Calculated properties

Calculations on the reaction N-Hf(NMe2)3* + NH3 + NH3 → N-Hf(NH2)(NMe2)2* + HNMe2 + NH3 (co-reactant's ligand exchange; following N-H* + Hf(NMe2)4 → N-Hf(NMe2)3* + HNMe2; the grafted Hf is bonded to one NH and one NH2 of the surface) on β-Si₃N₄(0001) terminated with 6.0 NH₂ and 6.0 NH groups per nm² (in-plane supercell area 1.50 nm²) with transition-state theory on RPBE//r2SCAN+rVV10 (remark: r2SCAN+rVV10 missed its lab check on barriers; the products lie above the transition state) yield a log10 of the rate constant of crossing the barrier in s⁻¹ (from the adsorbed state, 100 °C) of -1.9, a log10 of the rate constant of crossing the barrier in s⁻¹ (from the adsorbed state, 200 °C) of 0.9 and a log10 of the rate constant of crossing the barrier in s⁻¹ (from the adsorbed state, 300 °C) of 2.8.
Calculations on aniline adsorbed on hydroxylated hexagonal La2O3(0001), with 10.0 OH per nm² (adsorbed as the whole molecule, 0.83 per square nanometre) with RPBE-D3//r2SCAN+rVV10 (remark: not checked against measurements; one of several forms of this termination; the surface is metastable, as it has a lower form; a bond of the surface opens) yield an adsorption energy (negative if bound) of -1.03 eV.